Calculated properties

When Cs6Br5 in C2/m is calculated with r2SCAN+rVV10, the electron effective mass along a is 1.0 m_e, the m_e* (⊥ ab) is 1.8 m_e and the electron effective mass along [010] is 2.1 m_e.
When BiCaF₆ in R3̄ is calculated with r²SCAN, the conduction-band effective mass parallel to the ab plane is 21 m_e and the electron effective mass along c is 29 m_e.
When FePbBrCl₄ in P1̄ is calculated with r2SCAN+U+rVV10, the conduction-band effective mass along the [11̄1] axis is 28 m_e.
We ran r2SCAN+U on CoP₂O₇ in P2₁ and found that its electron effective mass along a is 7.8 m_e and its electron effective mass along [010] is 45 m_e.